compound  symmetry  case  method  remark  result
clean W(110) surface  -  surface W atom (bonded to H and 10 W, and to 2 C of the adsorbate; 0.1 Å above the adsorbate-free surface's top heavy atom; one of 2 alike) beside the adsorbed product of the step ZnEt* → Zn* + Et* (earlier: ZnEt2 dissociates at its bond to Et), θ = 0.88 nm⁻²  RPBE ΔSCF on r²SCAN+rVV10 geometries  its lab check passed, but had no case like this; the product may have lower forms  core-level W 4f7/2 binding energy (from the Fermi level, calibrated to one measured line) 31.36 eV; core-level W 4f7/2 binding-energy shift (relative to the substrate's own line) -0.03 eV
(2×2)-O_hcp/Ru(0001) at θ_O = 0.25  -  surface Ru atom (bonded to H and 9 Ru, and to Si of the adsorbate; 1.1 Å below the adsorbate-free surface's top heavy atom) beside reacted SiH2(NEt2)2 (split into C8H20N2Si (on O and Ru) and 2 × H (on Ru)), θ = 0.57 nm⁻²  r²SCAN on r²SCAN+rVV10 geometries  other products may be lower  Bader charge of Ru (ground state) -0.04 e; Bader charge of Ru (with the core hole, counting its charge) -0.34 e
gaseous W(CO)5(PH3)  -  name: pentacarbonyl(phosphine)tungsten  G0W0@ωB97X-D3(BJ)//ωB97X-D3(BJ)  not checked against measurements  binding energy of occupied level 7 (counted from the highest, with levels of like energy grouped) 15.2 eV; binding energy of occupied level 8 (counted from the highest, with levels of like energy grouped) 15.3 eV; binding energy of occupied level 9 (counted from the highest, with levels of like energy grouped) 15.6 eV; binding energy of occupied level 10 (counted from the highest, with levels of like energy grouped) 16.4 eV; binding energy of occupied level 11 (counted from the highest, with levels of like energy grouped) 18.5 eV; binding energy of occupied level 12 (counted from the highest, with levels of like energy grouped) 19.1 eV
fluorinated bixbyite In2O3(111), with 3.4 F per nm²  -  ligand transfer F* + Zn(CH3)2 → CH3* + ZnF(CH3), which hands CH3 to a top In atom (originally bonded to 3 O and 3 F), 1.78 nm² cell  transition-state theory on HSE06-D3(BJ)//r²SCAN+rVV10  r2SCAN+rVV10 missed its lab check on barriers; a higher saddle may lie on the way; the barrier may be largely the molecule's release from another site; the products lie above the transition state; the reagent may bind far more strongly at the surface's O  log10 of the rate constant of crossing the barrier in s⁻¹ (from the adsorbed state, 150 °C) -0.9; log10 of the rate constant of crossing the barrier in s⁻¹ (from the adsorbed state, 250 °C) 1.7; log10 of the rate constant of crossing the barrier in s⁻¹ (from the adsorbed state, 350 °C) 3.5
hydroxylated monoclinic ZrO2(-111) surface (4.5 bridging OH/nm²)  -  surface Zr atom (bonded to 6 O, and to C of the adsorbate; 1.8 Å below the adsorbate-free surface's top heavy atom) beside reacted CF2 (split into CHFO (with OH from the slab, on Zr) and F (on Zr)), θ = 0.75 nm⁻²  r²SCAN on r²SCAN+rVV10 geometries  other products may be lower  Bader charge of Zr (ground state) 2.61 e; Bader charge of Zr (with the core hole, counting its charge) 2.65 e
added Ti atom in a-Al2O3  -  charge state 0, ground-state site in each structural model, averaged over models  DFT (r2SCAN)  this method missed its lab check; a learned potential made the glass; charge or spin leaves the guest in some cells  distance from Ti to its nearest atom 2.03 Å
CuI  F-43m  in tension along [110], other stresses relaxed  DFT (r2SCAN)  -  transverse strain (along [001], at 15% tensile strain) -11.5 %
tausonite (strontium titanate)  -  substitutional Gd impurity at the Ti site (GdTi), atoms exchanged with reservoirs of the pure elements  hybrid DFT (HSE06)  a hybrid suits this metal reservoir poorly; the guest's 4f shell is frozen; not checked against measurements  formation energy with Fermi level in mid gap 2.80 eV; most stable charge with Fermi level in mid gap -1 e; formation energy with Fermi level at valence band top (charge +1) 3.10 eV; formation energy with Fermi level at valence band top (charge -1) 4.47 eV
amorphous gallium zinc oxide with an atomic Ga:Zn ratio of 5:1  -  O atom (bonded to 3 Ga; 2.61 Å from the defect) (the lower in coupling of 2 such) at an O vacancy holding two H (charge +2; as one H on metal and a hydroxyl; the missing O was bonded to 3 Ga; nearest metals Ga at 1.9 Å, Ga at 2.0 Å, Ga at 2.1 Å, Zn at 3.0 Å and Ga at 3.1 Å)  DFT (r2SCAN)  such values missed their lab check; a learned potential made the glass  quadrupole coupling C_Q of ¹⁷O 4.92 MHz; field-gradient asymmetry η 0.50
amorphous gallium zinc oxide with an atomic Ga:Zn ratio of 1:1  -  O atom (bonded to 4 Zn at 1.88 to 2.02 Å), sample 5, generated by quenching, no defect introduced  DFT (r2SCAN)  such values missed their lab check; a learned potential made the glass  quadrupole coupling C_Q of ¹⁷O 3.48 MHz; field-gradient asymmetry η 0.28
the reaction SiBr2CH3* → SiBrCH3* + Br* on Mo/Si-terminated tetragonal MoSi2(110)  -  -  rev-vdW-DF2  not checked against measurements  reaction energy (each species adsorbed separately) 0.14 eV
InGaZnO4 with an amorphous structure  -  O atom (bonded to 2 In and 1 Zn; 3.61 Å from the defect) at an O vacancy (charge +2; the missing O was bonded to 2 Ga and 1 Zn; nearest metals Zn at 2.1 Å, Ga at 2.4 Å, Zn at 2.9 Å, Ga at 2.9 Å and In at 3.1 Å)  LAK on r²SCAN geometries  such values missed their lab check; a learned potential made the glass  quadrupole coupling C_Q of ¹⁷O 3.57 MHz
added Re atom in a-TiSi  -  seeded in the largest open-volume sites and relaxed, site-averaged  PBEsol on r²SCAN geometries  not checked against measurements; a learned potential made the glass  solution energy (against bulk Re) 0.10 eV
decomposition of surface-bound CH3CH2OH to surface-bound CH3CH2O and H on Mo(110) with 10.7 coadsorbed O atoms per nm²  -  supercell area of 1.12 nm²  r²SCAN+rVV10//rev-vdW-DF2  the same calculation in rev-vdW-DF2 missed its lab check on clean surfaces' barriers; the layer has a lower arrangement that the search missed; any barrier to entering the layer is left out  energy of the transition state relative to the gas-phase reactant -0.57 eV
amorphous indium zinc oxide with an atomic In:Zn ratio of 1:1  -  In atom (bonded to 6 O; 3.45 Å from the defect) at an O vacancy (charge +2; the missing O was bonded to 3 In and 1 Zn; nearest metals Zn at 1.8 Å, In at 2.5 Å, In at 2.7 Å, In at 2.7 Å and Zn at 3.0 Å)  DFT (r2SCAN)  such values missed their lab check, which had only other elements; a learned potential made the glass; includes a lasting rearrangement of the glass  quadrupole coupling C_Q of ¹¹⁵In -268 MHz; field-gradient asymmetry η 0.71
substitutional Cl on the O site in amorphous Ga-Zn-O (Ga:Zn = 1:2)  -  averaged over sites  DD-PBE0  a learned potential made the glass; not checked against measurements  Fermi level, counted upwards from the conduction band minimum, at which the ion takes two electrons and parts into a neutral O vacancy and a distant ion (charge +1) -0.46 eV
aqueous conversion of [Bi(C2H5O7P2)(H2O)4] (roughly pentagonal bipyramidal, singlet, ligand bound by 1 alcohol O and 2 phosphoryl O, protonated at phosphoryl O ×2) to [Bi(C2H5O7P2)(H2O)3] (square pyramidal, singlet, ligand bound by 2 phosphoryl O, protonated at alcohol O and phosphoryl O)  -  balanced by liquid water; ligand, in any protonation state: 1-hydroxyethane-1,1-diphosphonate  r²SCAN-D4/SMD//B3LYP-D4 with no outer waters  not checked against measurements  standard Gibbs energy change at 25 °C 8.5 kJ/mol
CoCl2(a) → CoCl(a) + Cl(a) on Si-terminated CoSi2(111) predosed to a coverage of 10.8 H atoms/nm²  -  supercell area of 1.12 nm²  r²SCAN+rVV10//rev-vdW-DF2  the same calculation in rev-vdW-DF2 missed its lab check on clean surfaces' barriers  activation barrier from the adsorbed reactant 1.00 eV; reverse activation barrier from the separately adsorbed products 1.34 eV; energy of the transition state relative to the gas-phase reactant -1.98 eV; energy of the transition state less that on the clean surface, both relative to the gas 0.70 eV
hydroxylated monoclinic HfO2(001), with 7.6 bridging OH per nm²  -  surface O atom (bonded to H and 2 Hf, and to Si of the adsorbate; 0.2 Å above the adsorbate-free surface's top heavy atom) beside the adsorbed product of the step O-H* + Si2Cl6 → O-Si(SiCl3)Cl2* + HCl (SiCl3 = trichlorosilyl), coverage 0.95 per nm²  r²SCAN ΔSCF on r²SCAN+rVV10 geometries  its lab check passed, but had no case like this; the product may have lower forms  core-level O 1s binding energy (from the vacuum level of the adsorbate-free surface, calibrated to one measured line) 537.87 eV; core-level O 1s binding-energy shift (relative to the substrate's own line) 2.57 eV; initial-state part of the O 1s shift (relative to the substrate's own line) 1.59 eV; final-state (screening) part of the O 1s shift (relative to the substrate's own line) 0.98 eV
LiF(100)  -  ligand transfer F* + SiHCl(CH3)2 → H* + SiFCl(CH3)2, which hands H to a top Li atom (originally bonded to 5 F), 1.18 nm² cell  rev-vdW-DF2//r²SCAN+rVV10  r2SCAN+rVV10 missed its lab check on barriers; a lower path may exist; a surface atom is also pulled from its site; the saddle may be that of another motion  activation barrier (from the adsorbed state) 2.69 eV; transition-state energy (relative to the separated reactants) 2.43 eV; reverse barrier (from the adsorbed products) 0.14 eV
gaseous TeH(OtBu)  -  name: (tert-butoxo)hydridotellurium  r²SCAN-D4//ωB97X-D3(BJ)  not checked against measurements; the ion is at best metastable  adiabatic ionization energy 7.76 eV
Cu  Fm-3m  ordered alloy with Y on 1 of 16 Cu sites, neutral Cu15Y cell of symmetry Im-3m, in tension along [110], other stresses relaxed  DFT (r2SCAN)  -  volume change (at 1% tensile strain) 0.3 %; volume change (at 2.5% tensile strain) 0.6 %; volume change (at 3.8% tensile strain) 0.8 %; volume change (at 4.4% tensile strain) 0.9 %; volume change (at 5% tensile strain) 0.9 %; volume change (at 5.8% tensile strain) 1.0 %
NiSi  Pnma  randomly placed Nb atoms on Ni sites, 12.0 per 100 lattice sites, or 24% of the Ni sites  LDA on PBEsol geometries  the lattice partly rebuilt itself on relaxing; a cell changed shape, which a film might not allow; not fully relaxed  density of states at the Fermi level 0.40 states/(eV atom)
breaking of the silicon–silicon bond in SiH2F-SiH3 (a molecular model of silicon) by the F⁻ anion with the NH4⁺ cation in water  -  1 M pre-complexed etchant, +3 explicit H2O, associative route  ωB97M-V/SMD//B3LYP-D4  this method missed its lab check; no saddle was found, so a constrained structure stands in for it  electronic energy of the first transition state relative to the separated reactants (Si-F forms) -21.6 kJ/mol
MeOH adsorbed on hydroxylated MgO(111), with 13.1 bridging OH per nm²  -  undissociated, 1.09 molecules/nm²  HSE06-D3//r²SCAN+rVV10  not checked against measurements  adsorption energy (negative if bound) -0.59 eV
beta-Ga2O3  C2/m  Os on Ga's site, charge +2, spin 3/2, on the Ga site with 6 O at a mean 2.00 Å, about Cs symmetry, nucleus: Ga with 4 O at 1.81 to 1.90 Å, 3.41 Å from the atom with the most spin, mean of 2 alike  hybrid DFT (HSE06)  the isotropic part lacks core polarization  isotropic ⁶⁹Ga hyperfine coupling a 12.0 MHz; axial ⁶⁹Ga hyperfine coupling b (A∥ = a + 2b) 1.55 MHz
sinoite (disilicon dinitride oxide)  -  substitutional vanadium impurity at the Si site, charge 0, spin 1/2, about C1 symmetry, nucleus: V with 1 O at 1.75 Å and 3 N at 1.84 to 1.85 Å, part of the defect and with the most spin  hybrid DFT (HSE06)  not checked against measurements  quadrupole coupling eQVzz/h of ⁵¹V -6.72 MHz; field-gradient asymmetry η 0.61
Ce-doped MgZnO2 (Pmc2₁), 6.25% Ce_Mg, 1.3×10²¹ cm⁻³  -  ordered alloy phase, periodic dopants in the neutral charge state, undoped r2SCAN lattice vectors, spin-orbit effects omitted  TASK on r²SCAN geometries  the same calculation in HSE06 missed its lab check  calculated change in the band gap (undoped host with as many electrons in jellium) -0.095 eV; rise of the absorption edge (undoped host with as many electrons in jellium) 0.948 eV; optical effective mass (undoped host with as many electrons in jellium) 0.512 m_e; unscreened plasma energy (undoped host with as many electrons in jellium) 1.89 eV
zero-bias MIM junction of FE Hf0.5Zr0.5O2(001) (Pca2_1) with Ni(111) on both sides  -  t_FE = 8 cation layers, ordered alloy, Ni (FCC) strained to match the FE, single domain, abrupt metal/FE interfaces, P = 0 for cubic fluorite  r²SCAN+rVV10  not checked against measurements  out-of-plane electric field in the film (negative if it opposes the polarization) 4.0 MV/cm
amorphous SiO2 with 4.1 OH per nm²  -  band of the C-C stretch of CH3 bonded to C (mixed with the rock of CH3 bonded to C; one mode per cell) at the reacting site before the step O-H* + O-Ru(EtCp)* → (O)2Ru* + EtCpH (earlier: Ru(EtCp)(dmpd) binds at O-H and loses dmpd as Hdmpd; dmpd = 2,4-dimethylpentadienyl), 1.5 nm² cell  r²SCAN+rVV10  one small patch, and a learned potential made the glass  mean length of the stretching bonds 1.525 Å; Cartesian force constant between the bond's two atoms (along the bond) 18.1 eV/Å²; share of the named motion in the band 38 %
bulk solid phase of GaF3  R-3c  etch reaction GaF3(s) + 3 HBr(g) → GaBr3(g) + 3 HF(g)  ωB97M-V//r²SCAN+rVV10  only r2SCAN+rVV10 has a lab check's verdict  overall reaction energy per atom removed 1.16 eV
unsupported 6-cation-layer slab model of the rutile (P42/mnm) GeO2 (101) surface  -  2×1 surface unit cell, area 46 Å², NH3 adsorbed on both sides, 2 on each  one-shot HSE06 on r²SCAN+rVV10 orbitals and geometries  not checked against measurements; sensitive to the arrangement of H; the k-mesh can miss a band edge  electron affinity (from the bulk band edge, mean of both faces) 3.03 eV